Formula  Space group  Case  Functional  Remark  Result
Mg6GeO8  No. 225  self-localized hole  r²SCAN  -  self-trapping energy EST 0.73 eV; height of the level above the top of the valence band 2.27 eV; lattice deformation energy 1.54 eV
NdBa2SbO6  No. 148  electron trapped by its own lattice distortion  r²SCAN  -  self-trapping energy EST 0.76 eV; level position below the CBM 2.10 eV; lattice deformation energy 1.34 eV
TiBa2S4  No. 62  self-localized hole  r2SCAN+rVV10  -  self-trapping energy EST 0.19 eV; height of the level above the top of the valence band 0.75 eV; lattice deformation energy 0.56 eV
half-Heusler PtScSb  -  self-localized hole  r²SCAN  no self-trapped carrier was found  self-trapping energy EST 0.00 eV
InMg2AgTe4  No. 121  self-localized hole  r2SCAN+rVV10  no self-trapped carrier was found  self-trapping energy EST 0.00 eV
Pb5O4(SO4)  P21/c  self-trapped electron  r²SCAN  -  self-trapping energy EST 0.16 eV; level position below the CBM 0.98 eV; lattice deformation energy 0.82 eV
C21H14BrClN2  No. 2  electron trapped by its own lattice distortion  r2SCAN+rVV10  -  self-trapping energy EST 0.32 eV; level position below the CBM 2.02 eV; lattice deformation energy 1.70 eV
ordered SrSe0.25S0.75  No. 12  electron trapped by its own lattice distortion  r2SCAN+rVV10  no self-trapped carrier was found  self-trapping energy EST 0.00 eV
Bi3SbTe6  No. 166  self-localized hole  r2SCAN+rVV10  no self-trapped carrier was found  self-trapping energy EST 0.00 eV
tellurium (Te)  No. 148  electron trapped by its own lattice distortion  r2SCAN+rVV10  no self-trapped carrier was found  self-trapping energy EST 0.00 eV
MgCd2Se2S  Cmc21  self-trapped hole  r2SCAN+rVV10  no self-trapped carrier was found  self-trapping energy EST 0.00 eV
ZnMgSeS  No. 160  self-localized hole  r²SCAN  no self-trapped carrier was found  self-trapping energy EST 0.00 eV